DFT results

Calculations on orthorhombic CaYAu2In4 in Amm2 with r²SCAN yield a mean Bader atomic volume of calcium of 14.5 Å3, a mean Bader atomic volume of yttrium of 17.6 Å3, a mean Bader atomic volume of gold of 27.9 Å3 and a mean Bader atomic volume of indium of 24.3 Å3.

With r2SCAN+U+rVV10, we obtain for KPbCo2Cl8 in R-3 a Co spin moment magnitude (with SOC) of 2.60 μ_B and a total spin magnetization with SOC of 6.61 μB per formula unit.

With HSE, we obtain for CsCuBeS2 in Cmme a calculated band gap of 2.86 eV.

Calculations on orthorhombic FrGdZnTe3 in Cmcm with r2SCAN+rVV10 yield an a-axis electron effective mass of 0.81 m₀, a m_e*[001] of 1.9 m₀ and an electron effective mass along [010] of 8.2 m₀.

Calculations on monoclinic TcSbO2F8 in P2_1/c with r2SCAN+rVV10 yield an EFG tensor eigenvalue V_zz for Tc of -11.4 ×10²¹ V/m², an EFG asymmetry parameter η at the Tc site of 0.84, an abs(C_Q) for Tc of 35.5 MHz, a Tc NQR frequency ν_NQR (highest line) of 5.56 MHz, an EFG tensor eigenvalue V_zz for Sb of 18.8 ×10²¹ V/m² and an EFG asymmetry parameter η at the Sb site of 0.03.

Calculations on Ti2NiPt2CuAl2 in P-4m2 with r²SCAN yield a Fermi-level DOS including spin-orbit effects of 0.53 per eV per atom and a binding energy per atom relative to free atoms (SOC included) of 5.20 eV/atom.

Calculations on NiIrO4 in P2/c with r2SCAN+U shifted to the HSE06 gap yield a long-wavelength limit of the optical refractive index n_∞ of 3.50, an electronic contribution to the dielectric constant of 12.3, a refractive index at a wavelength of 589 nm of 4.03, a birefringence in the long-wavelength limit of 0.125, an optical birefringence at 589 nm of 0.683 and an E_onset (direct absorption, α = 1/μm) of 1.27 eV.

With r²SCAN, we obtain for Y4Mg3Ni in P4/mmm a lightness in the CIE L*a*b* color space of 75, a CIELAB a* of 1, a CIE 1976 b* coordinate of 1 and a C* value in CIELAB color space of 2.

With HSE, we obtain for tetragonal K2ZrWN4 in I-4 a calculated band gap of 3.51 eV.

Calculations on orthorhombic Sr2MgSb2 in Cmc2_1 with r2SCAN+rVV10 shifted to the HSE06 gap yield a long-wavelength limit of the optical refractive index n_∞ of 2.92, an electronic contribution to the dielectric constant of 8.50, a refractive index at a wavelength of 589 nm of 3.58, a birefringence in the long-wavelength limit of 0.039, an optical birefringence at 589 nm of 0.057 and an E_onset (direct absorption, α = 1/μm) of 1.76 eV.

Calculations on tetragonal LaZrPd2 in P4/mmm with r²SCAN yield a modulus of rigidity of 25.8 GPa, a Young modulus of 71.1 GPa, a Poisson's ratio of 0.38, a mass density of 8.54 g/cm3, a bulk modulus of 98.8 GPa and a universal anisotropy of 0.79.

Calculations on Nd3Tl in Pm-3m with r²SCAN yield a Nd–Nd nearest-neighbor distance of 3.53 Å and a Nd–Tl nearest-neighbor distance of 3.53 Å.

Calculations on Pa3P4 in I-43d with r²SCAN yield a bare plasma frequency ω_pl of 2.29 eV, a Fermi-surface rms average of v_F of 1.67 ×10⁵ m/s and a ρ_0λ product of 18.1 ×10⁻¹⁶ Ω m².

Calculations on tetragonal LaY4Ag5 in P4/mmm with r²SCAN yield a lanthanum 5d density of states at the Fermi energy per eV per lanthanum atom of 1.31, a lanthanum 4f density of states at the Fermi energy per eV per lanthanum atom of 0.10, an yttrium 4d density of states at the Fermi energy per eV per yttrium atom of 0.76 and a silver 4d density of states at the Fermi energy per eV per silver atom of 0.057.

Calculations on triclinic W2OF8 in P1 with r2SCAN+U+rVV10 yield a maximum spin moment within an atomic sphere of 0.34 μ_B.

With r²SCAN, we obtain for orthorhombic Ti4CN2 in Cmcm a bulk modulus K of 250 GPa.